Calculated properties

According to DFT (r2SCAN), Sc2IrGa3 (P6_3/mmc) has a (ρλ)_max (worst transport axis) of 164 ×10⁻¹⁶ Ω m².